[r2SCAN] an Al dangling bond (backed by three N) near the interface of Si3N4 on the polar faces of Al0.25Ga0.75N, 0.7 Å into the Al0.25Ga0.75N from interface 1, the metal face, (0001), of Al0.25Ga0.75N against Si3N4, total charge 0, reaction: Al-H + H′2 → Al-H′ + HH′ (remark: one path at one site in one model; more than one step, with one saddle converged; only H's modes are counted; not checked against measurements): change in forward barrier height due to zero-point energy, for hydrogen = -0.049 eV, zero-point energy correction to the forward activation energy, with deuterium = -0.034 eV, ZPVE correction to the reverse reaction barrier with H = -0.048 eV, zero-point energy correction to the reverse barrier for deuterium = -0.034 eV, ZPE correction to ΔE_rxn with ordinary hydrogen (protium) = 0.000 eV, ΔE_ZPE (reaction, D) = 0.000 eV
[r2SCAN-D4//ωB97X-D3(BJ)] gas-phase dissociation SiMe2Cl → SiMeCl + CH3 (remark: not checked against measurements): bond cleavage energy at 0 K = 2.51 eV
[HSE06 ΔSCF on r2SCAN+rVV10 geometries] amorphous SiO2 after drying, with 1.4 free OH/nm² and exposed, strained Si centers, C atom (bonded to 3 H and C; one of 2 alike) of intact adsorbed acetylacetone (enol), surface concentration Γ = 0.69 nm⁻² (remark: not checked against measurements; one small patch, and a learned potential made the glass; the surface is metastable, as it has a lower form; at best metastable, as a reacted form is lower): ΔBE(C 1s) vs. C bonded to 3 H and C in Hacac(g) (heavy neighbor at 1.50 Å) = 0.43 eV
[transition-state theory on optB88-vdW//r2SCAN+rVV10] amorphous Si3N4, surface groups: 4.3 NH2/nm² + 4.3 NH/nm², reaction RuO4 → RuO4* (in which the surface's Si-N bond parts) at a full inhibitor layer of hexafluoroacetylacetone (enol) (bound by Hhfac + NH2* → C5HO2F6* + NH3; 1.7 per nm²), less one molecule per cell,, supercell area 1.16 nm², p_gas = 10 Pa (remark: not checked against measurements; a structure isn't fully relaxed; from a constrained structure, not a true saddle; its edge-sharing tetrahedra may be unusually reactive; one patch of a glass that a learned potential made; the final products' energy is unknown; the slab has a lower form; with estimated vibrations): log10 of the site-normalized net reaction rate in s⁻¹ at 150 °C, with competing channels neglected = -31.1, log10 of the site-normalized net reaction rate in s⁻¹ at 250 °C, with competing channels neglected = -25.0, log10 of the site-normalized net reaction rate in s⁻¹ at 350 °C, with competing channels neglected = -20.8
[r2SCAN-D4//ωB97X-D3(BJ)] gas-phase dissociative electron attachment e⁻ + NiCl2(cod) → NiCl(cod)⁻ (rearranged) + Cl, cod: 1,5-cyclooctadiene (remark: not checked against measurements; the double hybrid and the other functionals disagree): thermochemical reaction threshold ΔE(0 K) = 1.78 eV
[ωB97M(2) with measured sublimation enthalpies and rev-vdW-DF2's formation energy of the solid] reaction IrH(PF3)4(g) + SiH4(g) → IrSi(s) + 4 PF3(g) + 5/2 H2(g) (remark: the same calculation in ωB97M-V missed its lab check): ΔHr at 298 K = 1.57 eV
[optB88-vdW//r2SCAN+rVV10] bare TiN(100), reaction [C2H3O2]* + MoF6 → F* + [C2H3O2]MoF5* at a full inhibitor layer of acetic acid (bound by AcOH → C2H3O2* + ½ H2; 5.6 per nm²), 1.78 nm² cell (remark: not checked against measurements): final-state energy with products adsorbed, relative to reactants at infinite separation = -1.45 eV
[r2SCAN on PBEsol geometries] cubic Rh-Al compound RhAl (space group Pm-3m, no. 221), randomly distributed Al_Rh substitutional defects, 2.8 defects per 100 lattice sites, i.e. 6% of the Rh sublattice: approximate relative contribution of rhodium to the PDOS at EF = 95 %, approximate relative contribution of aluminum to the PDOS at EF = 5 %